DFT results

| Crystal | Case | Method | Remark | Quadrupole coupling C_Q of ¹⁷O [MHz] | Field-gradient asymmetry η |
|---|---|---|---|---|---|
| InGaZnO4 (amorphous) | O atom (bonded to 1 Ga and 2 Zn; to 1 Ga and 3 Zn without the defect; 3.87 Å from the defect) at an O vacancy (charge 0; the missing O was bonded to 1 In, 1 Ga and 2 Zn; nearest metals Ga at 1.7 Å, Zn at 1.8 Å, Zn at 2.3 Å, In at 2.4 Å and Zn at 3.2 Å) | r2SCAN | such values missed their lab check; a learned potential made the glass | 5.40 | 0.61 |